Calculated properties

[r2SCAN+rVV10] polar orthorhombic (Pca21) HfO2 with Y on 6.25% of the cation sites, Si on 3.12% of the cation sites and compensating vacancies on 1.56% of the O sites, stress-free, one quasi-random Hf29Y2SiO63 cell, uniform polarization reversal with oxygen crossing the cation planes, through Pbcm: volume per cation at the transition state = 32.58 Å³, theoretical band gap E_g (at the transition state) = 4.22 eV
[vdW-DF2] SiH3(NEt2) adsorbed on bare RuAl(110), adsorbed without dissociation, 1.00/nm² (remark: the same calculation in r2SCAN+rVV10 missed its lab check; at best metastable, as a reacted form is lower in r2SCAN+rVV10): binding energy to the surface (negative if bound) = -0.68 eV
[r2SCAN+rVV10//rev-vdW-DF2] the reaction CH2CH* → CH2C* + H* on Cu(111) (remark: the same calculation in rev-vdW-DF2 missed its lab check): activation energy from the adsorbed reactant = 0.93 eV
[r²SCAN] F on O's site in amorphous In-Ga oxide (In:Ga = 3:1), at an O site originally bonded to In at 2.14 Å, In at 2.19 Å, In at 2.28 Å, Fermi level at the conduction band minimum, against ½F2 and ½O2 (remark: a learned potential made the glass; not checked against measurements; one site in one model): charged-state formation energy (q = +1) = -1.74 eV
[transition-state theory on r2SCAN+rVV10] native copper oxide modeled as Cu2O(100) with 5.6 bridging OH nm⁻², bis(ethylcyclopentadienyl)ruthenium adsorbed on a full inhibitor layer of (dimethylamino)trimethylsilane (bound by SiMe3(NMe2) + H* → SiC3H9* + C2H7N; 2.8 per nm²), less one molecule per cell,, surface cell area 1.43 nm², p = 10 Pa (remark: not checked against measurements; with estimated vibrations): log10 of the equilibrium site occupancy (fraction of sites) by the intact molecule at 250 °C, neglecting reactions = -6.8
[transition-state theory on rev-vdW-DF2//r2SCAN+rVV10] bare W(110), reaction Hf(NEtMe)4 → C12H31HfN4* + H* (by C-H scission; Hf(NEtMe)4 = tetrakis(ethylmethylamido)hafnium) at a full inhibitor layer of ethanol (bound by EtOH → C2H5O* + ½ H2; 6.7 per nm²), less one molecule per cell,, 1.48 nm² cell, gas at 10 Pa (remark: not checked against measurements; assumes that the H is carried off; the reference layer relaxed to a lower form; with estimated vibrations): base-10 logarithm of the per-site net rate in s⁻¹ at 150 °C, assuming no competing reactions = -20.4, base-10 logarithm of the per-site net rate in s⁻¹ at 250 °C, assuming no competing reactions = -17.9, base-10 logarithm of the per-site net rate in s⁻¹ at 350 °C, assuming no competing reactions = -16.2
[r²SCAN] diamond-cubic Ge, V_Ge, overall spin moment 0 μB when the defect charge is 0, 1 μB when it is -1 (remark: the spin is unsure; the carrier changes its orbital on the way; depends on the cell's size; from an extrapolated curve; such barriers missed their lab check, and real ones can be far lower): ΔE_b for electron capture, q = 0 (classical, from potential energy curves along the configuration coordinate) = 0.89 eV
[PBEsol on r2SCAN+rVV10 geometries] isolated slab with 6 metal-atom layers built from bulk P42/nmc Hf0.5Zr0.5O2 in the (110) orientation, indexed on a 3.6 × 3.6 × 5.2 Å cell, Hf and Zr in alternate planes, at +3% biaxial strain, bare, held to its symmetry (remark: not checked against measurements): energy of the equally strained parent crystal relative to the unstrained bulk monoclinic (P21/c) phase = 185.8 meV per cation